When Ru2Co2Ni in I4mm is calculated with DFT-PBEsol (remark: doubtful), the net moment is 0.30 μB/atom.
We ran BEEF-vdW on SrLa2Pd9 in R-3m (at 12 GPa) and found that its density of states within about 0.4 eV of the Fermi level is 0.506 states/eV per atom.
We ran DFT-r2SCAN on Ta3Rh5 in Cmmm (+2.4% biaxial strain in the (010) plane) and found that its density of states within about 0.2 eV of the Fermi level is 0.772 states/eV per atom and its mean in-plane stress, positive in tension is 8.060 GPa.
When MoWCoAl6 in P2 is calculated with PET-OMat-S (machine-learned potential), the volume is 14.7 Å³/atom.
When La2AgAuSn4 in Amm2 is calculated with SG4, the energy of formation is -0.62 eV/atom.
We ran DFT-HSE06 on Fr3RbAg4 in Pmmm and found that its volume is 47.5 Å³/atom.
When MgVCo4Ga2 in P4/mmm is calculated with vdW-DF-cx (remark: doubtful: it includes the strain energy of another functional's geometry), the energy of formation is -0.28 eV/atom.
We ran DFT-r2SCAN on Mg3PdAu5Zn3 in Imm2 (+1% uniaxial strain along [100]) and found that its lattice constant a is 4.515 Å, its lattice constant b is 13.47 Å, its lattice constant c is 6.380 Å, its density is 11.64 g/cm³, its mean distance to the nearest neighbour is 2.720 Å and its shortest distance from Pd to its first shell of neighbours is 2.700 Å.
We ran HSEsol on GdNiO2 in P4/mmm (at 4 GPa) and found that its computed band gap is 0.00 eV.
We ran CHGNet 0.3.0 (machine-learned potential) on Y3NiLiCuAl3 in P-62c (+2.4% biaxial strain in the (0001) plane) and found that its volume is 19.8 Å³/atom.
When In3B2P5 in R-3m is calculated with DFT-r2SCAN, the density of states within about 0.2 eV of the Fermi level is 0.320 states/eV per atom.
We ran DFT-HSE06 on SrCo2Ga5 in Immm and found that its energy of formation is -0.19 eV/atom.
We ran MACE-MPA-0 (machine-learned potential) on Ca3MgSi6 in Pm (remark: doubtful: it relaxed to a cell whose proportions differ from the given one's by over 8%; without LO-TO splitting) and found that its top optical phonon is 409 cm-1.
When In4AlP2Sb3 in C2 is calculated with B3LYP, the computed smallest direct gap is 1.104 eV.
We ran MACE-MPA-0 (machine-learned potential) on V6GaRh in Pm-3 (remark: without LO-TO splitting) and found that its top optical phonon is 178 cm-1.
When Ti3NbRu2 in P4/mmm is calculated with DFT-PBEsol, the elastic constant C33 is 276.3 GPa, the elastic constant C44 is 84.77 GPa, the Poisson's ratio (Hill average) is 0.307, the longitudinal speed of sound in a polycrystal is 6.181 km/s, the transverse speed of sound in a polycrystal is 3.260 km/s and the elastic Debye temperature is 439.8 K.
We ran HSEsol on SrLaPt2P2 in P-3m1 and found that its density of states within about 0.2 eV of the Fermi level is 0.151 states/eV per atom.
When Pt5Zn in P4/mmm is calculated with r2SCAN+rVV10 (remark: doubtful: it includes the strain energy of another functional's geometry), the energy of formation is -0.21 eV/atom.
When BaTaP2 in R-3m is calculated with DFT-PBEsol, the volume is 21.5 Å³/atom.
When LaIr3B in Pm-3m is calculated with PET-OMat-S (machine-learned potential) (remark: without LO-TO splitting), the top optical phonon is 503 cm-1.
When Hf2Sn2S7Se in P3m1 is calculated with HISS, the computed band gap is 1.73 eV.
When Ir2RhCo4Ni in P4/mmm is calculated with vdW-DF-C09, the net moment is 0.50 μB/atom.
We ran DFT-HSE06 on MgLaPd2 in R-3m and found that its computed band gap is 0.00 eV.
We ran DFT-PBEsol on HfPd5Al4 in P4/mmm and found that its energy of formation is -0.85 eV/atom.